[r2SCAN] stannite-type CZGSe, Sn-for-Se substitution (Sn_{Se}), 1 of 16 replaced: lattice parameter along the a axis = 5.595 Å, c = 11.30 Å, average distance from the impurity site to the 4 nearest atoms = 2.609 Å, atomic volume change ΔΩ/Ω0 = 1.535 %
[r2SCAN] Nb2Ti4CN5 (C2/m), Cl-for-N substitution (Cl_{N}) (site 3 of 3), 1 of 15 replaced: lattice parameter along the a axis = 10.29 Å, unit-cell parameter b = 3.066 Å, c = 8.717 Å, average distance from the impurity site to the 6 nearest atoms = 2.441 Å, atomic volume change ΔΩ/Ω0 = 3.394 %
[r2SCAN] Pd3ScIn2 (P4/mmm): lattice parameter along the a axis = 3.328 Å, c = 9.572 Å, ρ = 9.303 g/cc, average nearest-neighbor distance ⟨dNN⟩ = 2.833 Å, average distance between Pd and its 8 nearest neighbours = 2.843 Å
[r2SCAN] Ir4ScSr2Ge3 (P-4m2), In-for-Ge substitution (In_{Ge}) (4-fold site), 1 of 12 replaced: lattice parameter along the a axis = 4.203 Å, c = 11.00 Å, average distance from the impurity site to the 4 nearest atoms = 2.891 Å, atomic volume change ΔΩ/Ω0 = 0.519 %
[r2SCAN] wurtzite GaAs (P63mc), Pt substituting for Ga, 2.78% Pt: lattice parameter along the a axis = 3.987 Å, c = 6.604 Å, average distance from the impurity site to the 4 nearest atoms = 2.421 Å, atomic volume change ΔΩ/Ω0 = -0.069 %
[r2SCAN] Ga4Au2YCa (Amm2), Zr-for-Ca substitution (Zr_{Ca}), 1 of 4 replaced: lattice parameter along the a axis = 6.614 Å, unit-cell parameter b = 4.466 Å, c = 10.26 Å, average distance from the impurity site to the 17 nearest atoms = 3.259 Å, atomic volume change ΔΩ/Ω0 = -1.379 %
[r2SCAN] SrCaZnPAs (Cmc21), In substituting for Zn, 1 in 6: lattice parameter along the a axis = 4.276 Å, unit-cell parameter b = 16.65 Å, c = 6.855 Å, average distance from the impurity site to the 4 nearest atoms = 2.668 Å, atomic volume change ΔΩ/Ω0 = 1.416 %
[r2SCAN] SnPb3SSe3 (Pmm2): lattice parameter along the a axis = 4.296 Å, unit-cell parameter b = 6.097 Å, c = 8.762 Å